| compound | space group | system | theory | remark | result |
|---|---|---|---|---|---|
| CH3CH2C adsorbate on the silicon-terminated (112) face of tetragonal-phase MoSi2 | - | - | rev-vdW-DF2 | - | minimum adsorbate–surface C–Si distance 1.83 angstrom; minimum adsorbate–surface C–Mo distance 2.32 angstrom; longest C-C bond length in the adsorbate 1.53 angstrom; longest C-H bond length in the adsorbate 1.11 angstrom |
| (Y, Cl) co-doped anatase TiO2 (2 Y_Ti + 2 Cl_O in 8 f.u.) | - | most stable of the configurations tested, unstressed P-1 structure, axes as in ideal anatase with a ≤ b | r²SCAN+rVV10 | this method missed its lab check; functionals give different forms of the anatase cell | wavenumber of the soft transverse optical phonon polarised along a 288 cm-1; soft-mode frequency ωs in the b direction 57 cm-1; frequency of the soft mode polarized along c 57 cm-1; soft-mode dielectric strength normalised to the sum over all polar phonons (E ∥ a) 0.22; soft-mode fraction of the ionic dielectric tensor component ε_ion,bb 0.12; relative weight of the soft mode in the phonon part of the permittivity (E ∥ c) 0.14 |
| bare Pt(111) slab | - | surface Pt atom (bonded to 9 Pt, and to Mo of the adsorbate; level with the adsorbate-free surface's top heavy atom) beside the adsorbed product of the step MoO2Cl2 → MoOCl2* + O*, surface coverage 0.94 nm⁻² | PBEsol ΔSCF on r²SCAN+rVV10 geometries | its lab check passed, but had no case like this; the program warned about the relaxation's electronic state; the product may have lower forms | Pt 4f7/2 core-level binding energy relative to EF (calibrated against one experimental peak) 70.82 eV; Pt 4f7/2 core-level shift with respect to the substrate line -0.24 eV |
| a-In-Ga-Zn-O (In:Ga:Zn = 3:1:2) containing an H_i defect | - | 168-atom supercell, sample 7 | DD-PBE0 | a learned potential made the glass; the activation energy is too high, to judge by measurements | long-range migration barrier from the lowest-energy site, charge state +1 1.46 eV |
| otherwise bare Si(001)-(2×1) with one As atom immediately beneath the site | - | reaction Cl* + H* → HCl(g) (recombinative desorption) at the two atoms of one dimer (Si-Cl and Si-H), surface cell area 2.36 nm² | r²SCAN+rVV10 | - | ΔZPE of reaction (to separated products) -0.09 eV |
| amorphous HfO2 with 6.7 OH per nm² | - | reaction O-H* + MoO2Cl2 → O-MoO2Cl* + HCl at a full inhibitor layer of acetylacetone (enol) (bound by Hacac + OH* → C5H7O2* + H2O; 3.3 per nm²), 1.19 nm² cell | optB88-vdW//r²SCAN+rVV10 | not checked against measurements; one patch of a glass that a learned potential made | energy of the adsorbed products relative to the separated reactants -0.28 eV; ΔEr for non-interacting reactants going to non-interacting products 0.13 eV |
| amorphous In-Ga-Zn oxide (In:Ga:Zn = 3:2:1) | - | In atom (neighbours O at 2.04, 2.05, 2.05 and 2.12 Å; nearest metal Ga at 3.28 Å; 2.5 Å from the defect) at an O vacancy (charge +1; the missing O was bonded to 3 In and 1 Ga; nearest metals In at 1.9 Å, In at 2.3 Å, In at 2.5 Å, Ga at 2.8 Å and In at 3.8 Å) | HSE06 on r²SCAN geometries | not checked against measurements; a learned potential made the glass; it may ionize in a larger cell; this method's Ga and In couplings were 30 to 70% too small in two measured radicals; the isotropic part lacks core polarization; this form is never the stable one in HSE06 | ¹¹⁵In isotropic hyperfine coupling constant 257 MHz; weakest principal hyperfine coupling to the indium-115 nucleus 249 MHz; ¹¹⁵In hyperfine interaction along the principal axis of second-strongest coupling 251 MHz; largest-magnitude principal value of the ¹¹⁵In hyperfine tensor 270 MHz |
| phosphosilicate glass with one P to eight Si (modelled as Si32P4O74) | - | reaction P=O + H2O → P(OH)-OH of one molecule with one P=O bond, at one 1.45 Å bond picked for a low transition state, with the attacked P bonded to 4 O, and the double bond's O to 1 P, with the molecule beside it, before it reacts | r²SCAN+rVV10 | the glass is a bond-switching model | distance from the attacked P to the double bond's O 1.46 Å; P–O_mol distance at the attacked P 3.24 angstrom; O(molecule)–H(transferred) distance 0.98 angstrom; distance from the double bond's O to the transferred H 1.75 Å |
| polar orthorhombic (Pca21) ZrO2 with Mn on 9.38% of the cation sites and compensating vacancies on 4.69% of the O sites | - | stress-free, one quasi-random Zr29Mn3O61 cell, uniform polarization reversal through the tetragonal structure | GGA-PBEsol | not checked against measurements; a more distorted form of the stress-free polar phase is lower; an electronic state is unsure; the tetragonal structure is no minimum here, so the path may pass by others | end-point energy difference of the switching path (final minus initial) at fixed dopant arrangement 8.2 meV per formula unit; half of the polarisation reversal 2P_s along the c-axis 42.4 μC/cm2 |
| fluorine substituting for oxygen in amorphous Ga2O3 | - | relative to half a molecule each of F2 and O2, electron chemical potential at the CBM, O site originally bonded to Ga at 1.81, 1.87 and 1.92 Å | r²SCAN | a learned potential made the glass; not checked against measurements; one site in one model; includes a lasting rearrangement of the glass | formation energy in charge state -1 0.54 eV |
| aqueous half-reaction [MoCl(OH)4(H2O)]⁻ + H⁺ + e⁻ ⇌ [MoCl(OH)3(H2O)2]⁻ | - | - | ωB97M-V/SMD//B3LYP-D4 with 12 explicit outer waters | the method's mean absolute error on like measurements is 0.19 V | standard electrode potential relative to the standard hydrogen electrode (SHE) -0.10 V |
| SiO2 on 4H-SiC(0001) and (000-1) | - | C atom (bonded to 1 N at 1.54 Å and 3 Si at 1.90 to 1.94 Å; bonded to the added N; 3.7 Å into the 4H-SiC from the interface at the Si face (0001) of 4H-SiC) at a C vacancy with 3 N in place of 3 Si beside it (charge -3; 3.8 Å into the 4H-SiC from the interface at the Si face (0001) of 4H-SiC) in a stack | r²SCAN ΔSCF on HSE06 geometries | atoms' shifts narrowly missed their lab check; one small model of the interface; includes a wider rearrangement of the stack; atoms move off their sites | change in the same atom's C 1s binding energy on introducing the defect 0.36 eV |
| HCl adsorbed on bare Ti(0001) | - | coverage 0.84 per nm², reacted: split into Cl (on Ti) and H (on Ti), 1 Cl-H bond opened | r²SCAN+rVV10 | the slab's magnetism is unchecked; the slab's magnetism is probably much exaggerated | work function change upon adsorption 0.02 eV; unsigned net spin moment of the adsorbate by Hirshfeld population analysis 0.20 μB |
| gas-phase reaction SnH3(CF3) → SnH2 + CHF3 | - | - | CCSD(T)//PBE0-D3(BJ) | not checked against measurements | enthalpy of activation at 298 K (one step) 220.3 kJ/mol |
| RuAl(110) (clean surface) | - | Cl atom (in AlCl2; bonded to Al, and to Ru of the surface) of reacted AlCl3 (split into AlCl2 (on Ru) and Cl (on Al and Ru)), surface coverage 1.00 nm⁻² | PBEsol ΔSCF on r²SCAN+rVV10 geometries | its lab check passed, but had no case like this; other products may be lower | Cl 2p3/2 core-level binding energy relative to EF (calibrated against one experimental peak) 198.75 eV |
| α-Al2O3 | R-3c | Fe on Al's site, charge 0, spin 5/2, about C3 symmetry, nucleus: Al with 6 O at 1.85 to 1.97 Å, 3.56 Å from the atom with the most spin, mean of 3 alike | r²SCAN on HSE06 geometries | the isotropic part lacks core polarization | a_iso(²⁷Al) 0.93 MHz; axial part b of the aluminum-27 hyperfine interaction (A∥ = A_iso + 2b) 0.49 MHz |